Computed values

Formula; System; Theory; Remark; Transition-state energy relative to the isolated neutral passivated site and gas-phase H₂O [eV]
As dangling bond backed by one As atom, one Ga atom and one In atom near the Al₂O₃ interface with the As-terminated (001) face of In₀.₅Ga₀.₅As; 1.4 Å into the In0.5Ga0.5As from interface 2, the lower As-terminated (001) face of In0.5Ga0.5As against Al2O3, total charge 0, reaction: As-H + H2O → As-OH + H2; RPBE; "one path at one site in one model; an end point may not be fully relaxed; may include a change elsewhere in the stack; more than one step, with one saddle converged; not checked against measurements"; 1.47